DFT-r2SCAN run on Hg2SiO4 (space group Fddd) finished: net magnetic moment = 0.00 μB/atom
r2SCAN+U run on Sr2CoMnO6 (space group P4/mmm) finished: volume = 11.2 Å³/atom
PBEsol run on HfO2: polar orthorhombic HfO2 with 1 O and 2 Ti added, and 2 Hf removed, in charge state −2, structure 3f907e finished: energy from the start = -0.17 eV
r2SCAN+rVV10 run on Ca2O3H2 (space group R-3m) finished: net magnetic moment = 0.00 μB/atom
DFT-r2SCAN run on NiNdGe (space group Pnma), (101) facet, no spin finished: work function = 2.63 eV
r2SCAN run on Y3Si5 on Si, 1/3 B in plane 2, doped to 3 × 10²⁰ cm⁻³ finished: electron barrier = 0.645 eV, Fermi level's depth in the slab's own bands = 0.00 eV, log10 of the p-type contact resistivity = -9.06 Ω cm²
r2SCAN+rVV10 run on NbTl3S4 (space group I-43m), (110) facet finished: semilocal ionisation energy = 5.58 eV, semilocal electron affinity = 2.98 eV
LDA run on strained Si(111) (−3%) functionalized with ⅔ monolayer of I and ⅓ monolayer of F finished: grafting energy = -0.713 eV per site, ionisation potential = 5.04 eV
r2SCAN+rVV10 run on BaGaGeH (space group P3m1), (11-20) surface finished: ionization energy = 3.65 eV
DFT-r2SCAN run on PtSrP (space group P2_13) finished: volume = 21.8 Å³/atom
r2SCAN+rVV10 run on ThSrOS2 (space group P4/nmm) finished: density = 6.19 g/cm³, cohesive energy = 6.35 eV/atom
PET-MAD run on PbRh2La2 (space group Cmmm), (010) facet finished: adsorption energy of whole N2 by a learned potential, which relaxed the structures = -0.51 eV